Calculated properties

| Crystal | Symmetry | Theory | κ_ph(300 K) along a from HSE06 Boltzmann transport calculations [W m-1 K-1] | Lattice thermal conductivity κ_b at 300 K from HSE06 BTE calculations [W m-1 K-1] | HSE06 lattice thermal conductivity κ_lat in the c direction at 300 K from the phonon Boltzmann equation [W m-1 K-1] | Cutoff MFP giving half of the total lattice thermal conductivity at 300 K by the BTE with the HSE06 hybrid functional [nm] | Directionally averaged lattice thermal conductivity κ_L of the isotopically pure crystal at 300 K from the HSE06 phonon BTE [W m-1 K-1] | Fraction of the scattering of heat-carrying phonons arising from four-phonon (4ph) processes in an HSE06 Boltzmann transport calculation at 300 K [%] |
|---|---|---|---|---|---|---|---|---|
| ScBiCa₂O₆ | P2₁/c, #14 | HSE06 | 3.99 | 3.87 | 4.31 | 40.2 | 4.14 | 11.4 |